The (11-20) facet of Sr2SbBr in #166 (11.9 Å film) was studied in HSE12 (remark: doubtful: it includes the strain energy of another functional's geometry), where its surface energy per unit area equals 0.58 J m-2.
Within r2SCAN, a neutral Sc-on-In antisite defect (site 3 of 3) in In3Sc2YN6 in #25 (24-atom cell) is found to have an average outward breathing displacement of the defect's nearest neighbours of -0.051 Å and a maximum host-atom displacement of 0.069 Å.
Y2HfGa2 in P4/mbm was studied in r2SCAN, where its volume equals 23.3 Å³/atom.
Mn on the Cu site in CuYSrSe3 in #63 (1 in 6) was studied in r2SCAN, where its ΔE_sub equals 0.41 eV.
Within r2SCAN, NiCo3B4 in #8 is found to have a volume of 7.7 Å³/atom.
Within optPBE-vdW, the (001) facet of Ga2ZnSr in #63 (10.1 Å film) is found to have a WF of 4.07 eV.
A 2D form of PtSe4 in #14 (2 layers) was studied in HSE06+D3(BJ), where its valence band maximum below the vacuum level equals 5.21 eV.
Bi2AuPtBa in #11 was studied in PET-OMAD-S (machine-learned potential), where its volume equals 26.6 Å³/atom.